amorphous InGaZnO4 of low density (5.24 g/cm³), Ga atom (bonded to 4 O; 3.13 Å from the defect) at interstitial H (charge -1; as H on metal; nearest metals In at 1.7 Å, Ga at 3.1 Å, Ga at 3.5 Å, Zn at 3.7 Å and Ga at 3.7 Å) by r²SCAN (remark: not checked against measurements; a learned potential made the glass; usually not the lowest form at this charge; without the cell's charged background, about 0.2 eV higher per unit of positive charge; with the core hole its sign may differ) => initial-state Ga 1s binding-energy shift (relative to its element's mean in the defect-free film) 0.27 eV, initial-state Ga 1s binding-energy shift (relative to the same atom without the defect) 0.14 eV
cubic Al2Ca (Fd-3m, no. 227), Cl_Ca by GGA-PBEsol (remark: not checked against measurements) => formation energy relative to that of Cl's most stable site (extreme Al-rich limit, where a native defect costs no energy) 0.00 eV, formation energy relative to that of Cl's most stable site (extreme Ca-rich limit, where a native defect costs no energy) 2.46 eV, formation energy relative to that of Cl's most stable site (chemical potentials midway between their two extremes) 0.95 eV